## HZO (space group Pc), complex of Sc on the Hf site and N on the O site, polar orthorhombic phase, Hf and Zr in alternate (001) planes, charge +1, spin 1/2, on the O site with 2 Hf and 1 Zr at a mean 2.11 Å, about C1 symmetry, nucleus: Sc with 6 O at 2.00 to 2.27 Å and 1 N at 2.08 Å, part of the defect, 2.08 Å from the atom with the most spin
DD-PBE0 on HSE06 geometries results
remark: transition-metal guests' couplings missed their lab check
a_iso(⁴⁵Sc): -8.29 MHz
⁴⁵Sc dipolar hyperfine coupling constant T (A_∥ = a_iso + 2T): 3.22 MHz

## inward diffusion of C at the Al-terminated (110) surface of the γ phase of TiAl, indices of the four-atom cell, 1.5 C atoms/nm², from its most stable site on the surface to that up to 2.15 Å deep
r²SCAN+rVV10 on rescaled rev-vdW-DF2 geometries results
remark: not checked against measurements; the slab may have a lower magnetic state
zero-point-exclusive overall barrier height: 1.49 eV